Calculated properties

Compound; Symmetry; Case; Functional; Remark; Largest long-lived d-shell local moment in the paramagnetic state [μ_B]; Largest unscreened (instantaneous) d-shell local moment [μ_B]
YNiF5; C2/c; (100) surface, 8.1 Å film; PBEsol+DMFT; not the ground state; 1.941; 1.956
LaVNiP2; I-4m2; Sr substituting for La, 1 in 5; PBEsol+DMFT; -; 0.789; 2.003